{"compound": "Ge2ScV", "space_group": "Pmn21, No. 31", "method": "PET-OMat-S (machine-learned potential)", "softest optical mode frequency at q = 0 (negative if unstable) [1/cm]": 107.5}
{"compound": "C2SiW", "space_group": "P63mc, No. 186", "method": "PET-OMat-S (machine-learned potential)", "softest optical mode frequency at q = 0 (negative if unstable) [1/cm]": 58.69}